Computed values

Within LAK on r2SCAN geometries, a Ga atom (bonded to 4 O; 2.43 Å from the defect) at an O vacancy holding two H (charge +2; as one H on metal and a hydroxyl; the missing O was bonded to 3 Ga; nearest metals Ga at 2.0 Å, Ga at 2.1 Å, Ga at 2.3 Å, Ga at 2.8 Å and Ga at 3.1 Å) in amorphous In-Ga oxide (In:Ga = 1:2) (remark: such values missed their lab check; a learned potential made the glass) is found to have a ⁷¹Ga quadrupolar coupling constant C_Q of -22.4 MHz.
bond cleavage in isolated SbH2(NiPr2)⁻ giving SbH2⁻ + NiPr2 was studied in ωB97M-V//ωB97X-D3(BJ) (remark: not checked against measurements; the ion is at best metastable), where its dissociation energy at 0 K equals 0.39 eV.
A pair made of Mg replacing Si and a H interstitial defect in 4H-carborundum (space group P63mc, hexagonal) (energetically preferred configuration in each charge state) was studied in HSE06 hybrid DFT (remark: not checked against measurements), where its algebraically smallest eigenvalue of P_ij, the elastic dipole tensor, in the +1 charge state with E_F at the valence-band edge (positive if the crystal expands) equals 8.4 eV, its P_2 (principal elastic dipole components ordered P_1 ≤ P_2 ≤ P_3, positive = expansive), q = +1, E_F = E_VBM equals 15.2 eV and its highest elastic dipole principal value for the defect with charge +1, Fermi level at the top of the valence band (expansion positive) equals 16.1 eV.
N_O with added H near the a-Al2O3/a-InGaZnO4 interface (d_int = 2.7 Å (in a-InGaZnO4, from interface #2)) was studied in TASK (remark: one site in one model; a metastable level in HSE06; the passivant doesn't stay bonded at the defect; a nearby site is lower; a lower state of another sort isn't counted; includes a wider rearrangement of the stack; an unsure charge correction; the same calculation in HSE06 missed its lab check), where its thermodynamic charge-state transition energy (+6/+5) measured from the valence band top of amorphous InGaZnO4 equals 1.10 eV.
The reaction HF(g) → HF(surface, split or whole) on diamond(111), with one H on each top C atom, after adsorbing 2.3 HF per nm² (0.88 nm² surface cell) was studied in rev-vdW-DF2//r2SCAN+rVV10 (remark: r2SCAN+rVV10 missed its lab check on metals; a rebuilt layer, which a real surface needn't reach), where its avg. reaction energy, zero to current coverage equals 1.15 eV and its coverage-averaged reaction energy, 1.1 nm⁻² → this coverage equals -0.37 eV.
Within r2SCAN ΔSCF on r2SCAN+rVV10 geometries, a C atom (bonded to H, 2 C and Hf; one of 5 alike) of intact adsorbed HfCp(NMe2)3 on bare Cu(100) (coverage 0.99 per nm²) (remark: not checked against measurements) is found to have an initial-state part of the C 1s shift (relative to C bonded to H, 2 C and Hf in gaseous HfCp(NMe2)3, after adding the adsorbate-free surface's work function) of 1.79 eV.
Within LAK on r2SCAN geometries, a Ga atom (bonded to 4 O; 3.44 Å from the defect) at an O vacancy holding one H (charge +1; as H on metal; the missing O was bonded to 3 Ga; nearest metals Ga at 1.7 Å, Ga at 2.1 Å, Ga at 2.2 Å, Ga at 3.4 Å and Ga at 3.6 Å) in amorphous indium gallium oxide with an atomic In:Ga ratio of 1:5 (remark: such values missed their lab check; a learned potential made the glass; the structure isn't a minimum in HSE06) is found to have a ⁷¹Ga quadrupolar coupling constant C_Q of 18.6 MHz.
the reaction Ir(acac)(CO)2* → Ir(CO)2* + acac* on Ir(211) precovered with 1.6 acac per nm² (1.82 nm² cell, acac: acetylacetonate) was studied in harmonic transition-state theory on r2SCAN+rVV10//rev-vdW-DF2 (remark: the same calculation in rev-vdW-DF2 missed its lab check on clean surfaces' barriers; the layer rearranges into a higher form than its reference, and a lower one may exist; the layer has a lower arrangement that the search missed; the barrier may be too high, as the path starts above the reactants' lowest state; the search may have missed a lower arrangement of the layer; may be too fast, as any rise to the separated fragments isn't counted), where its lg(k_fwd/s⁻¹) at 200 °C equals 8.8, its lg(k_fwd/s⁻¹) at 300 °C equals 9.4 and its lg(k_fwd/s⁻¹) at 400 °C equals 9.8.